CoNi4Ga5 (space group No. 166) / r2SCAN / ρ_calc: 8.95 g/cm³ / energy relative to competing phases: 51 meV per atom / cohesive energy Ec: 4.08 eV/atom / electronic density of states at the Fermi level N(EF): 0.36 per eV per atom
pre-perovskite PbTiO3 (space group I4/m) / r²SCAN+rVV10 / ρ_calc: 6.98 g/cm³ / energy relative to competing phases: 21 meV per atom / cohesive energy Ec: 5.89 eV/atom [expt.: PbTiO3 (P4mm): density = 7.96 g/cm³]
ordered Ge0.1Si0.9C (space group No. 8) / r2SCAN / ρ_calc: 3.53 g/cm³ / energy relative to competing phases: 45 meV per atom / cohesive energy Ec: 6.33 eV/atom
AgCdInS3 (space group P21) / r2SCAN / ρ_calc: 4.79 g/cm³ / energy relative to competing phases: 1 meV per atom / cohesive energy Ec: 3.19 eV/atom
lanthanum stannate pyrochlore / LDA / ρ_calc: 6.98 g/cm³
LaAgTe2 (space group No. 113) / r²SCAN+rVV10 / ρ_calc: 6.28 g/cm³ / energy relative to competing phases: 82 meV per atom / cohesive energy Ec: 4.23 eV/atom
ReAlSi (space group No. 129) / r2SCAN / ρ_calc: 9.89 g/cm³ / energy relative to competing phases: -86 meV per atom / cohesive energy Ec: 5.79 eV/atom
Ba2CuO2I (space group No. 59) / r²SCAN+rVV10 / ρ_calc: 4.76 g/cm³ / energy relative to competing phases: 33 meV per atom / cohesive energy Ec: 4.76 eV/atom
TlSbO3 (space group No. 162) / r²SCAN+rVV10 / ρ_calc: 5.45 g/cm³ / energy relative to competing phases: 33 meV per atom / cohesive energy Ec: 4.14 eV/atom
Ag2SiSe3 (space group C2/m) / r²SCAN+rVV10 / ρ_calc: 5.52 g/cm³ / energy relative to competing phases: 68 meV per atom / cohesive energy Ec: 3.48 eV/atom
γ-silver sulfide iodide / r²SCAN+rVV10 / ρ_calc: 6.97 g/cm³ / energy relative to competing phases: 21 meV per atom / cohesive energy Ec: 2.96 eV/atom [expt.: Ag3SI (β, Pm-3m): density = 6.86 g/cm³ (single crystal, measured density)]
Zn4SiTe6 (space group No. 4) / r²SCAN+rVV10 / ρ_calc: 5.47 g/cm³ / energy relative to competing phases: 19 meV per atom / cohesive energy Ec: 2.81 eV/atom